{"compound": "elpasolite Cs2AgScBr6", "method": "r²SCAN", "formation energy [eV per atom]": -1.87}
{"compound": "4H-zinc sulfide", "space_group": "No. 186", "system": "at 7.5 GPa", "method": "BLYP+D3", "computed band gap [eV]": 2.92, "lab value": "ZnS (4H, P63mc) at ambient pressure: band gap = 3.85 eV"}
{"compound": "HfTa2Mo", "space_group": "No. 123", "method": "r²SCAN", "formation energy [eV per atom]": -0.03}
{"compound": "ordered Cd0.4Hg0.4Zn0.2Te", "space_group": "No. 8", "method": "GGA-PBEsol", "lowest optical phonon at the zone centre (negative if imaginary) [cm⁻¹]": 22.50}
{"compound": "WMnCrAl", "space_group": "No. 216", "method": "GGA-PBEsol", "lowest optical phonon at the zone centre (negative if imaginary) [cm⁻¹]": 197.1}
{"compound": "Si3Ge2Sn", "space_group": "No. 119", "system": "-3.6% [001] uniaxial strain", "method": "GGA-PBEsol", "volume [Å³ per atom]": 22.6}
{"compound": "PdO2F2", "space_group": "No. 2", "method": "r2SCAN+rVV10", "remark": "doubtful", "lattice constant a [Å]": 4.662}
{"compound": "InGeTe2", "space_group": "No. 166", "system": "+1% [1-100] uniaxial strain", "method": "r²SCAN", "lattice constant a [Å]": 4.338, "lattice constant c [Å]": 21.07, "density [g/cm³]": 6.462, "mean distance to the nearest neighbour [Å]": 3.026, "shortest distance from Te to its first shell of neighbours [Å]": 3.002, "longest distance from Te to its first shell of neighbours [Å]": 3.112}
{"compound": "TaRuNi4", "space_group": "F-43m", "method": "DFT-LDA", "spin polarisation near the Fermi level [%]": -2.14, "largest spin moment on one atom [μB]": 0.254}
{"compound": "NiPt2Co", "space_group": "No. 123", "method": "HSE12", "computed band gap [eV]": 0.00}
{"compound": "SnPb5Te6", "space_group": "No. 162", "method": "HSE", "bulk modulus [GPa]": 41}
{"compound": "Sn2AsS", "space_group": "No. 166", "system": "ε = -3.6% along [11-20], all other strain components zero", "method": "GGA-PBEsol", "lowest optical phonon at the zone centre (negative if imaginary) [cm⁻¹]": 66.00}
{"compound": "MnGa", "space_group": "Pm-3m", "method": "SevenNet-0 (machine-learned potential)", "remark": "without LO-TO splitting", "highest zone-center phonon [cm⁻¹]": 176}
{"compound": "LiHfPtIn", "space_group": "F-43m", "method": "GGA-PBEsol", "formation energy [eV per atom]": -0.77}
{"compound": "Al2BP3", "space_group": "No. 119", "method": "GGA-PBEsol", "volume [Å³ per atom]": 17.3}
{"compound": "Sc2AlN3", "space_group": "No. 47", "method": "r²SCAN", "transverse speed of sound in a polycrystal [km/s]": 6.398, "elastic Debye temperature [K]": 959.6}